Calculated properties

- methylated amorphous SiO2 (a model of SiOCH), with 2.8 Si-CH3 and 1.4 OH per nm², reaction O-[C3H9Si]* + Ru(EtCp)2 → O-Ru(EtCp)* + [C3H9Si]EtCp (Ru(EtCp)2 = bis(ethylcyclopentadienyl)ruthenium) at a full inhibitor layer of (diethylamino)trimethylsilane (bound by SiMe3(NEt2) + H* → SiC3H9* + C4H11N; 0.7 per nm²), 1.45 nm² cell, gas at 10 Pa: transition-state theory on HSE06-D3(BJ)//r²SCAN+rVV10 (remark: not checked against measurements; from a constrained structure, not a true saddle; one patch of a glass that a learned potential made; the final products' energy is unknown; the slab may have a lower form; with estimated vibrations) log₁₀ of the net reaction rate per surface site (s⁻¹) at 150 °C, side reactions ignored -46.9, log₁₀ of the net reaction rate per surface site (s⁻¹) at 250 °C, side reactions ignored -38.2, log₁₀ of the net reaction rate per surface site (s⁻¹) at 350 °C, side reactions ignored -32.2
- clean Ru(0001), reaction [C5H14NSi]* + Ti(NMe2)4 → NMe2* + [C5H14NSi]Ti(NMe2)3* (Ti(NMe2)4 = tetrakis(dimethylamido)titanium) at a full inhibitor layer of (dimethylamino)trimethylsilane (bound by SiMe3(NMe2) → SiC5H14N* + ½ H2; 1.9 per nm²), 1.57 nm² supercell, gas pressure 10 Pa: transition-state theory on r²SCAN+rVV10 (remark: not checked against measurements; from a constrained structure, not a true saddle; with estimated vibrations) log₁₀ of the net reaction rate per surface site (s⁻¹) at 150 °C, side reactions ignored -26.4, log₁₀ of the net reaction rate per surface site (s⁻¹) at 250 °C, side reactions ignored -22.7, log₁₀ of the net reaction rate per surface site (s⁻¹) at 350 °C, side reactions ignored -20.5